Simulation summary

ordered Ta$_{0.5}$Nb$_{1.5}$AsN (space group Cm, #8), at a pressure of 4.5 GPa by HSEsol => calculated E$_{gap}$ 0.0 eV
CuAuPd$_6$ (space group P4/mmm, #123) by EAM (force field) => K$_0$ 181 GPa
ordered In$_{0.4}$Ga$_{0.4}$Al$_{0.2}$Sb (space group C2, #5) by hybrid DFT (HSE06) => energy relative to the I$\bar{4}$m2 ordering -1.467 meV atom⁻¹
Pd6NiBi (space group P4/mmm), +2% uniaxial strain along [001] by DFT (LDA) => ΔE vs. the undeformed cell 1.129 meV atom⁻¹, uniaxial stress (tension positive) 1.184 GPa